Computed values

Q: What does r²SCAN+rVV10 give for C8H18Cu2I2N2 [P21/c, #14]?
A: The enthalpy of formation is -0.2 eV per atom.

Task: estimate the HSE06 result for RaMnCO3F2 [P63/m, #176].
Answer: largest sphere-integrated Mn moment magnitude 4.17 μ_B

Q: What does r2SCAN give for Al2ZrGe [I4/mmm, #139]?
A: The magnitude of the Al quadrupole coupling constant is 1.47 MHz, the maximum aluminum nuclear quadrupole resonance (NQR) frequency is 0.441 MHz, the electric field gradient (EFG) Vzz at germanium nuclei is 17.1 ×10²¹ V/m², the asymmetry parameter of the electric field gradient at Ge is 0.00, the magnitude of the Ge quadrupole coupling constant is 81.1 MHz and the maximum germanium nuclear quadrupole resonance (NQR) frequency is 13.5 MHz.

Q: What does HSE06 give for W2O2Te3Se4Cl8 [Cc, #9]?
A: The calculated VBM–CBM gap is 1.3 eV.

Task: estimate the r²SCAN+U result for ScCeSrO4 [Cmc21, #36].
Answer: site-projected magnetic moment of Ce 0.93 μ_B

Q: What does r²SCAN+rVV10 give for SnZnSbAs [R3m, #160]?
A: The ΔE(VB1–VB2) is 0.00 eV.

Task: estimate the r²SCAN+U result for TaMnLi4O6 [C2, #5].
Answer: site-projected magnetic moment of Mn 3.31 μ_B

Task: estimate the r2SCAN result for InZnY4 [P4/mmm, #123].
Answer: imaginary dielectric function ε2 (interband only) at 3 eV 13 and imaginary dielectric function ε2 (interband only) at 5 eV 5.2

Q: What does r²SCAN+rVV10 give for SnSrO2 [Pmmn, #59]?
A: The hole effective mass along the a axis is 0.83 mₑ, the hole mass parallel to the c-axis is 5.6 mₑ and the hole eff. mass (b direction) is 6.5 mₑ.

Q: What does r2SCAN give for Sc7GeS5 [Cmcm, #63]?
A: The single-crystal elastic constant C44 is 48.2 GPa, the single-crystal elastic constant C55 is 54.1 GPa and the single-crystal elastic constant C66 is 82.6 GPa.

Q: What does r²SCAN+U shifted to the HSE06 gap give for La2NiPtO6 [C2/m]?
A: The long-wavelength refractive index is 2.31, the high-frequency dielectric constant ε∞ is 5.35, the optical constant n at 589 nm is 2.40, the double refraction at long wavelengths is 0.062, the Δn at 589 nm is 0.070 and the Abbe no. is 21.

Q: What does r2SCAN give for Pt3RhZr2Si4 [P-4m2, #115]?
A: The enthalpy of formation is -1.0 eV per atom.

Q: What does r2SCAN give for ZnAu5Ca6 [Immm, #71]?
A: The CIE 1976 lightness is 76, the CIE 1976 a* coordinate is 18, the b* is 12 and the CIELAB chroma C* is 22.

Task: estimate the r2SCAN result for Co2MnHf3 [P4/mmm, #123].
Answer: imaginary dielectric function ε2 (interband only) at 0.5 eV 30, imaginary dielectric function ε2 (interband only) at 0.75 eV 23, imaginary dielectric function ε2 (interband only) at 1 eV 20, imaginary dielectric function ε2 (interband only) at 1.25 eV 17, imaginary dielectric function ε2 (interband only) at 1.5 eV 19 and imaginary dielectric function ε2 (interband only) at 2 eV 17

Task: estimate the r2SCAN result for Sc8Ge3PS4 [R-3m].
Answer: imaginary dielectric function ε2 (interband only) at 0.5 eV 8.9, imaginary dielectric function ε2 (interband only) at 0.75 eV 10, imaginary dielectric function ε2 (interband only) at 1 eV 9.5, imaginary dielectric function ε2 (interband only) at 1.25 eV 13, imaginary dielectric function ε2 (interband only) at 1.5 eV 14 and imaginary dielectric function ε2 (interband only) at 2 eV 14

Task: estimate the r2SCAN result for Nb8Ir [I4/mmm].
Answer: spectral width of the indefinite-permittivity range 0.00 eV and mean imaginary part of the interband dielectric function from 800 to 2500 nm 60

Q: What does r²SCAN+U give for CrBa3Sb2O9 [P-3m1, #164]?
A: The magnitude of the Cr spin magnetic moment with spin-orbit coupling is 2.71 μ_B and the net spin moment μS from a spin-orbit calculation is 3.54 μB per formula unit.

Q: What does r²SCAN+U+rVV10 give for Mn(NH2SO3)2·4H2O [P21/c, #14]?
A: The atomic volume is 9 Å^3/atom.

Q: What does r2SCAN give for Cm2O2(SO4) [C2/c, #15]?
A: The me* at 19° from the (100) plane normal is 5.9 mₑ, the electron effective mass along b is 9.7 mₑ and the electron effective mass along a direction 19° from [001] is 10 mₑ.

Task: estimate the r²SCAN+rVV10 result for Pb2In3PaTe6 [C2/m].
Answer: energy above the convex hull 33 meV/atom, energy of cohesion 3.54 eV per atom, mass density 7.08 g/cm³ and formation energy per atom including spin-orbit coupling -0.513 eV per atom

Task: estimate the r²SCAN+rVV10 result for AlOCl [Pmmn, #59].
Answer: B/G ratio 1.41, longitudinal wave speed cL 5.98 km s⁻¹, shear-wave speed cs 3.61 km s⁻¹, average speed of sound 3.99 km s⁻¹, characteristic Debye temperature Θ 485 K and κph,min 1.2 W m-1 K-1

Task: estimate the r²SCAN+rVV10 result for RhSr2Si [R3m, #160].
Answer: free-carrier plasma frequency 4.27 eV, √⟨v_F²⟩ 5.57 ×10⁵ m/s, electrical resistivity times electron MFP 16.1 ×10⁻¹⁶ Ω m², min. plasma freq. 1.92 eV, maximum plasma energy ħω_p 5.05 eV and ρλ product along the best axis 11.9 ×10⁻¹⁶ Ω m²

Task: estimate the r²SCAN+rVV10 result for IrLa5Se4 [I4/mmm, #139].
Answer: La 5d electron count per atom (filled states) 2.1, DOS-weighted average of E − EF over occupied La 5d states -3.16 eV, La 4f electron count per atom (filled states) 0.2, DOS-weighted average of E − EF over occupied La 4f states -2.43 eV, Ir 5d electron count per atom (filled states) 8.0 and DOS-weighted average of E − EF over occupied Ir 5d states -2.63 eV

Q: What does r2SCAN give for Ru3TaZr2 [Cmmm, #65]?
A: The D(EF) is 0.54 per eV per atom.